optB86b-vdW on r2SCAN geometries predicts that vacancy-assisted tin migration in NV (space group P-6m2) (on V's site, paired with a vacancy of V) (remark: not checked against measurements; a structure wasn't relaxed in its final electronic state; activation energies built on it missed their lab check) has a migration barrier within the (001) plane of 2.73 eV, an upper bound on the 3D migration barrier of 2.96 eV and a highest saddle-point energy for solute jumps, relative to the most stable solute–vacancy pair of 1.50 eV.
PBEsol on r2SCAN geometries gives rhenium hopping between interstitial positions in SiTi (space group Pnma) (axes b < c < a) (remark: not checked against measurements) an energy barrier for migration parallel to [010] of 1.10 eV, a migration energy for three-dimensional diffusion of 1.58 eV, a transition-state solution energy of Re, highest saddle, vs. elemental bulk Re of 6.14 eV, a ΔE (true interstitial − most stable form, on a host atom's site) of 0.26 eV and a migration barrier for purely interstitial diffusion, without occupying a host lattice site of 0.84 eV.